Calculated properties

Compound & Space group & Case & Theory & Remark & Result \\
\hline
tetragonal K3Na2AuO2Te & P-4m2 & - & HSE06 & - & average volume per atom 27.0 Å³/atom \\
tetragonal Zr2RuNiBi2 & I-42d & - & PBEsol & - & c33 221.8 GPa; c44 54.29 GPa; Poisson's ratio (Hill) 0.300; polycrystalline longitudinal elastic wave velocity v_l 4.539 km s⁻¹; aggregate shear-wave velocity V_S 2.426 km s⁻¹; elastic-constant Debye temperature T_D 294.0 K \\
hexagonal CaRuO3 & P63/mmc & - & SevenNet-l3i5 (machine-learned potential) & without LO-TO splitting & ω_max(Γ) 738 cm-1 \\
tetragonal MnRh2In & P4/mmm & -1% (001) biaxial strain & PBEsol & - & lowest zone-centre optic mode frequency (negative when imaginary) 131.7 cm-1 \\
rutile VO2 & - & +2.4% uniaxial deformation along [110], cell otherwise fixed & PBEsol & - & net magnetization 0.33 μ_B/atom \\
cubic Pd7Ge & Fm-3m & - & r²SCAN & - & lattice parameter along the a axis 7.809 angstrom; mass density 11.40 g cm⁻³; ⟨d_NN⟩ 2.761 angstrom \\
Mg2PbCl6 & P-31m & +1.5% biaxial strain in the (0001) plane & TM & - & strain energy per atom 2.007 meV per atom; ⟨σ_∥⟩ (tension positive) 0.922 GPa \\
orthorhombic Sc4Bi3Te & Cmmm & - & AM05 & - & DOS within ~0.2 eV of E_F 0.364 states/eV per atom \\